First-principles data

* Cs2ZrSe3 [Cmcm, no. 63]: AMSET (on r2SCAN's bands) μe in the photovoltaic cell 6.6 cm2/V·s, hole mobility in the cell 8.9 cm2/V·s
* CdAs2 [I4_122, no. 98]: AMSET (on r2SCAN's bands) μe in the photovoltaic cell 272.7 cm2/V·s, hole mobility in the cell 58.5 cm2/V·s